According to r2SCAN meta-GGA, a nearest-neighbor Zn_Al–Ga_Al pair in α-aluminium oxide [R3̄c, rhombohedral] (charge state -1) (remark: such values missed their lab check, which had only other elements) has an initial-state ΔBE(Al 2p) vs. defect-free crystal (single atom at r = 2.7 Å from defect center) of -0.48 eV, an initial-state ΔBE(Al 2p) vs. defect-free crystal (single atom at r = 2.8 Å from defect center) of -0.65 eV and a ΔE_B(Al 2p) relative to the perfect crystal (initial state, mean of 2 atoms 3.6 Å from the defect centre) of -0.46 eV.